Computed values

NiAuSnSb in P3m1 was studied in LDA, where its DOS near EF (about ±0.2 eV) equals 0.443 states/eV per atom and its average Fermi velocity equals 7.193 10⁵ m/s.

YGeS in I4/mmm was studied in r2SCAN, where its DOS near EF (about ±0.2 eV) equals 0.319 states/eV per atom.

Within rVV10, a freestanding sheet of NbMoSe4 in C2/m (1 layer thick) is found to have a DOS near EF (about ±0.2 eV) of 0.684 states/eV per atom.

a rocksalt indium arsenide(110) slab (8.0 Å thick layer) was studied in LDA, where its DOS near EF (about ±0.2 eV) equals 0.432 states/eV per atom.

A (010) film of W5Ag (about 14 Å thick ({100} on the underlying cubic axes), with Ta for the outermost W) was studied in PBEsol, where its DOS near EF (about ±0.2 eV) equals 1.166 states/eV per atom.

Within r2SCAN, the (100) surface of Ti3AuAl2 in Cmmm (3.9 Å film) is found to have a DOS near EF (about ±0.2 eV) of 1.984 states/eV per atom.

Within r2SCAN, YNiSiN in P4/nmm is found to have a DOS near EF (about ±0.2 eV) of 0.362 states/eV per atom.

Within HSE06, a (100) film of Pd4Au5 (about 8 Å thick ({110} on the underlying cubic axes), with Zn for the outermost Au) is found to have a DOS near EF (about ±0.2 eV) of 0.308 states/eV per atom.

The (001) surface of Ca2Pd6Sb in C2/m (12.1 Å film) was studied in PBEsol, where its DOS near EF (about ±0.2 eV) equals 0.427 states/eV per atom.

Within PBEsol, a Sr4RhAg(001) slab in C2/c (11.5 Å thick layer) is found to have a DOS near EF (about ±0.2 eV) of 0.714 states/eV per atom.

Within PBEsol, a La3Pd2Si2N3(100) slab in I4/mmm (5.8 Å thick layer) is found to have a DOS near EF (about ±0.2 eV) of 0.400 states/eV per atom.

Within r2SCAN, Y2PtSi in P21/m is found to have a DOS near EF (about ±0.2 eV) of 0.310 states/eV per atom.